Task: estimate the the study of adsorption in HSE06 (starting from r2SCAN+rVV10's structures) result for the SrSn2O3(010) surface (Pcca, #54).
Answer: HSE06 adsorption energy of H 0.93 eV

Q: What does the study of adsorption in HSE06+D4 (starting from r2SCAN's structures) give for the CaPt2Al3(11-3) surface (C2/m, #12)?
A: The HSE06-D4 adsorption energy of OH is -1.95 eV, the ΔE_ads of Cl (HSE06-D4) is -2.11 eV and the HSE06+D4 adsorption energy difference ΔE_Cl* − ΔE_OH* is -0.16 eV.

Task: estimate the HSE06 result for InGeTe3 (P-31m, #162).
Answer: calculated lowest direct bandgap 1.30 eV

Task: estimate the HSE06 result for La3BiSe6 (Cmc21).
Answer: calculated electronic band gap 2.03 eV

Task: estimate the r2SCAN result for Re3Fe2Si3 (P63/mcm).
Answer: density 12.65 g/cm³, formation energy with respect to competing phases -24 meV atom⁻¹, atomization energy per atom 5.99 eV per atom and N(E_F) 0.47 per eV per atom

Q: What does r2SCAN give for ordered Ag2Te0.5Se2.5 (P-1, #2)?
A: The density is 6.79 g/cm³, the formation energy with respect to competing phases is 56 meV atom⁻¹ and the atomization energy per atom is 2.68 eV per atom.

When NaMnCrF6 (phase not stated) is measured, the saturation moment per atom is 0.67 μB (4.2 K).
Q: What does r2SCAN+U give for NaMnCrF6 (P321) (remark: the magnetic order is undecided)?
A: The largest site-resolved magnetic moment is 4.25 μ_B, the net magnetization is 0.60 T and the energy of the lowest non-ferromagnetic order relative to the ferromagnetic state is -1 meV per magnetic atom.

Task: estimate the r2SCAN+rVV10 result for TaVC (P3m1, #156).
Answer: magnetization M 0.00 Bohr magnetons per atom